Cs2CuInCl6 (space group Fm-3m) was studied in PW91, where its density of states at the Fermi level equals 0.081 states/eV per atom.

Pb3Ge5 (space group Cm) (on the lattice of Sn3Ge5) was studied in GGA-PBE, where its density of states at the Fermi level equals 0.187 states/eV per atom.

δ′-Ti<sub>2</sub>N (+3% biaxial strain parallel to (001), zero out-of-plane strain) was studied in r²SCAN, where its density of states at the Fermi level equals 0.470 states/eV per atom, its energy relative to the unstrained cell equals 33.97 meV/atom and its mean in-plane stress, positive in tension equals 13.29 GPa.

Within GGA-PBEsol, pyrolusite (MnO<sub>2</sub>) (biaxially strained by -1.2% in the (001) plane) is found to have a density of states at the Fermi level of 0.224 states/eV per atom, an energy relative to the unstrained cell of 3.681 meV/atom and a mean in-plane stress, positive in tension of -5.579 GPa.

monoclinic HgPb<sub>2</sub>Sn (space group Cm, No. 8) (1.5 GPa) was studied in LDA (VWN), where its density of states at the Fermi level equals 0.487 states/eV per atom and its mean Fermi velocity equals 10.52 10⁵ m/s.

Within WC, trigonal Cd<sub>3</sub>S<sub>2</sub>Se (space group P-3m1, No. 164) is found to have a density of states at the Fermi level of 0.108 states/eV per atom.

Within LDA, tetragonal TiSe<sub>2</sub> (space group P4<sub>2</sub>/nmc, No. 137) (4 GPa) is found to have a density of states at the Fermi level of 0.147 states/eV per atom.

Within LDA, orthorhombic TiMo (space group Cmmm, No. 65) (12 GPa) is found to have a density of states at the Fermi level of 0.959 states/eV per atom and a mean Fermi velocity of 5.427 10⁵ m/s.

Within GGA-PBEsol, rhombohedral ZrTaNbVC<sub>4</sub> (space group R3m, No. 160) (biaxially strained by +2% in the (0001) plane) is found to have a density of states at the Fermi level of 0.457 states/eV per atom, an energy relative to the unstrained cell of 15.31 meV/atom and a mean in-plane stress, positive in tension of 10.86 GPa.

monoclinic PdPtGeSi (space group Pm, No. 6) (10 GPa) was studied in GGA-PBEsol, where its density of states at the Fermi level equals 0.244 states/eV per atom.

Within GGA-PBEsol, tetragonal Sr<sub>2</sub>NbPbO<sub>6</sub> (space group P4/mmm, No. 123) (12 GPa) is found to have a density of states at the Fermi level of 0.060 states/eV per atom.

Within GGA-PBE, orthorhombic ordered PtGe<sub>0.5</sub>Si<sub>0.5</sub> (space group Pmn2<sub>1</sub>, No. 31) (biaxially strained by +1% in the (010) plane) is found to have a density of states at the Fermi level of 0.232 states/eV per atom.

Within revPBE, hexagonal MoN (space group P6<sub>3</sub>/mmc, No. 194) (+2% biaxial strain parallel to (0001), zero out-of-plane strain) is found to have a density of states at the Fermi level of 0.429 states/eV per atom, an energy relative to the unstrained cell of 19.16 meV/atom and a mean in-plane stress, positive in tension of 13.94 GPa.

Ta2VC2 (space group R-3m) was studied in GGA-PBEsol, where its density of states at the Fermi level equals 0.336 states/eV per atom.

Within GGA-PBE, cubic HfFeSe (space group F-43m, No. 216) (+1.2% strain applied along the [111] axis) is found to have a density of states at the Fermi level of 0.155 states/eV per atom, a mean Fermi velocity of 2.130 10⁵ m/s, an energy relative to the unstrained cell of 1.209 meV/atom and a uniaxial stress, positive in tension of 1.833 GPa.

TaMoS2Se2 (space group P3m1) (at 4.5 GPa) was studied in LDA, where its density of states at the Fermi level equals 0.512 states/eV per atom.

Within GGA-PBEsol, tetragonal ordered PbSi<sub>1.5</sub>Ge<sub>2.5</sub> (space group I-4m2, No. 119) is found to have a density of states at the Fermi level of 0.068 states/eV per atom.

tetragonal Ba<sub>2</sub>TiNbO<sub>6</sub> (space group P4/mmm, No. 123) (-1% strain applied along the [100] axis) was studied in vdW-DF-cx, where its density of states at the Fermi level equals 0.197 states/eV per atom, its energy relative to the unstrained cell equals 1.202 meV/atom and its uniaxial stress, positive in tension equals -2.954 GPa.

Within GGA-PBE, tetragonal Ta<sub>2</sub>Si (space group I4/mcm, No. 140) (biaxially strained by +2% in the (100) plane) is found to have a density of states at the Fermi level of 0.526 states/eV per atom, an energy relative to the unstrained cell of 13.00 meV/atom and a mean in-plane stress, positive in tension of 6.343 GPa.

Within r²SCAN, Al (space group Fm-3m) (-3.6% biaxial strain in the (110) plane, other dimensions held) is found to have a density of states at the Fermi level of 0.346 states/eV per atom and a mean Fermi velocity of 14.96 10⁵ m/s.

orthorhombic Mo<sub>2</sub>IrCu (space group Pmm2, No. 25) was studied in LAK, where its density of states at the Fermi level equals 0.645 states/eV per atom and its mean Fermi velocity equals 4.332 10⁵ m/s.

orthorhombic TiNb (space group Pmmn, No. 59) was studied in WC, where its density of states at the Fermi level equals 1.010 states/eV per atom.

orthorhombic ordered W<sub>0.5</sub>Mo<sub>0.5</sub>O<sub>2</sub> (space group Cmmm, No. 65) (+1.5% strain along the [010] axis, no transverse cell relaxation) was studied in r²SCAN, where its density of states at the Fermi level equals 0.281 states/eV per atom, its energy relative to the unstrained cell equals 5.230 meV/atom and its uniaxial stress, positive in tension equals 10.01 GPa.

Within GGA-PBE, rhombohedral Bi<sub>2</sub>RuFeO<sub>6</sub> (space group R3, No. 146) (biaxially strained by +2% in the (0001) plane) is found to have a density of states at the Fermi level of 0.434 states/eV per atom, a spin polarisation near the Fermi level of -99.68 % and a largest spin moment on one atom of 3.813 μB.